We ran optB86b-vdW on TaBSe in R-3m and found that its D_calc is 9.97 g/cc, its decomposition energy (negative if stable) is -48 meV atom⁻¹ and its total density of states (TDOS) at EF is 0.19 per eV per atom.
We ran r2SCAN meta-GGA on Zr15VO32 in P1 and found that its D_calc is 5.99 g/cc, its decomposition energy (negative if stable) is 36 meV atom⁻¹ and its cohesive energy is 7.41 eV per atom.
When FeIr5 in C2/m is calculated with revTPSS, the D_calc is 20.67 g/cc and the total density of states (TDOS) at EF is 0.85 per eV per atom.
When Ba2LaNbO6 in C2/m is calculated with r2SCAN meta-GGA, the D_calc is 6.18 g/cc and the cohesive energy is 6.44 eV per atom.
When Cu3TaSe2S2 in Cmm2 is calculated with r2SCAN meta-GGA, the D_calc is 5.68 g/cc, the decomposition energy (negative if stable) is -2 meV atom⁻¹ and the cohesive energy is 4.49 eV per atom.
When Ba3Y2O6 in Cmce is calculated with r2SCAN+rVV10, the D_calc is 5.60 g/cc and the cohesive energy is 6.25 eV per atom.
When CeBi3S6 in P21/m is calculated with r2SCAN+rVV10, the D_calc is 6.19 g/cc, the decomposition energy (negative if stable) is 5 meV atom⁻¹ and the cohesive energy is 3.99 eV per atom.
We ran r2SCAN meta-GGA on OsAl31 in Pm-3m and found that its D_calc is 3.38 g/cc, its decomposition energy (negative if stable) is 25 meV atom⁻¹ and its total density of states (TDOS) at EF is 0.33 per eV per atom.
We ran r2SCAN meta-GGA on ordered MgSe0.2S0.8 in R-3m and found that its D_calc is 3.01 g/cc, its decomposition energy (negative if stable) is 11 meV atom⁻¹ and its cohesive energy is 3.92 eV per atom.
We ran r2SCAN meta-GGA on Mo3N2 in R-3m and found that its D_calc is 9.36 g/cc, its decomposition energy (negative if stable) is 15 meV atom⁻¹, its cohesive energy is 5.71 eV per atom and its total density of states (TDOS) at EF is 0.51 per eV per atom.
When TbNiP2 in I-4m2 is calculated with r2SCAN meta-GGA, the D_calc is 6.98 g/cc, the decomposition energy (negative if stable) is 28 meV atom⁻¹ and the total density of states (TDOS) at EF is 0.31 per eV per atom.
When ZrCuSi in Pnma is calculated with r2SCAN meta-GGA, the D_calc is 6.56 g/cc, the decomposition energy (negative if stable) is -34 meV atom⁻¹, the cohesive energy is 5.46 eV per atom and the total density of states (TDOS) at EF is 0.41 per eV per atom.
When Li2CdSnSe4 in Pna21 is calculated with r2SCAN+rVV10, the D_calc is 4.48 g/cc, the decomposition energy (negative if stable) is -19 meV atom⁻¹ and the cohesive energy is 3.27 eV per atom. As measured, Li2CdSnSe4 (orthorhombic) has a density of 4.511 g/cm³ (calculated from X-ray cell).
We ran r2SCAN meta-GGA on Pm2Se3 in Pnma and found that its D_calc is 6.64 g/cc and its decomposition energy (negative if stable) is -83 meV atom⁻¹.
We ran r2SCAN+rVV10 on rock-salt scandium monoarsenide in Fm-3m and found that its D_calc is 4.90 g/cc, its decomposition energy (negative if stable) is -405 meV atom⁻¹, its cohesive energy is 5.25 eV per atom and its total density of states (TDOS) at EF is 0.11 per eV per atom. When it is measured, the cohesive energy is 227 kcal/mol (six-coordinate structure).
When Ag2BeGeS4 in I-4 is calculated with r2SCAN meta-GGA, the D_calc is 4.47 g/cc, the decomposition energy (negative if stable) is -2 meV atom⁻¹ and the cohesive energy is 3.69 eV per atom.
When Ti3CBi in Pm-3m is calculated with r2SCAN+rVV10, the D_calc is 7.71 g/cc, the decomposition energy (negative if stable) is 149 meV atom⁻¹, the cohesive energy is 5.47 eV per atom and the total density of states (TDOS) at EF is 0.92 per eV per atom.
We ran r2SCAN meta-GGA on pyrochlore samarium zirconate and found that its D_calc is 6.59 g/cc and its decomposition energy (negative if stable) is -2 meV atom⁻¹. In the lab, it shows a density of 6490 kg/m³.
When ScMo in Pm-3m is calculated with r2SCAN meta-GGA, the D_calc is 6.23 g/cc, the decomposition energy (negative if stable) is 433 meV atom⁻¹, the cohesive energy is 4.40 eV per atom and the total density of states (TDOS) at EF is 1.42 per eV per atom.
We ran r2SCAN meta-GGA on Er3Cu4Ge4 in Immm and found that its D_calc is 9.28 g/cc, its decomposition energy (negative if stable) is -33 meV atom⁻¹ and its total density of states (TDOS) at EF is 0.19 per eV per atom.
When K2Ni12As7 in P-6 is calculated with DFT (PBEsol), the D_calc is 7.51 g/cc, the decomposition energy (negative if stable) is 69 meV atom⁻¹ and the total density of states (TDOS) at EF is 0.62 per eV per atom.
We ran r2SCAN meta-GGA on Au2Ga in Cmc21 and found that its D_calc is 14.93 g/cc, its decomposition energy (negative if stable) is 20 meV atom⁻¹, its cohesive energy is 3.36 eV per atom and its total density of states (TDOS) at EF is 0.16 per eV per atom.
We ran r2SCAN+rVV10 on ordered ZnTe0.8Se0.2 in P3m1 and found that its D_calc is 5.62 g/cc, its decomposition energy (negative if stable) is 23 meV atom⁻¹ and its cohesive energy is 2.66 eV per atom.
We ran r2SCAN+U on dipotassium manganate in Pnma and found that its D_calc is 2.86 g/cc and its decomposition energy (negative if stable) is -5 meV atom⁻¹. Measurements on it find a density of 2.8 g/cm³ (296 K).